## LaNiGe2 (space group Cmcm)
SevenNet-l3i5 (machine-learned potential) results
formation energy per atom: -0.80 eV per atom